First-principles data

Compound & Space group & System & Method & Remark & net atomic charge of In from Bader analysis, defect charge state +3 [e] \\
\hline
hexagonal lanthanum oxide & P$\bar{3}$m1 & In$_{La}$ & r2SCAN meta-GGA & this charge state isn't settled & 1.89 \\